Simulation summary

RbLiMgS2 (I-4m2) by PET-OMAD-S (machine-learned potential) => elastic constant C$_{44}$ 9.30 GPa, Hill-averaged Poisson ratio 0.244, longitudinal wave velocity of the polycrystalline aggregate 4.275 km s⁻¹, polycrystalline shear wave velocity 2.488 km s⁻¹, Debye temperature from elastic wave velocities 290.2 K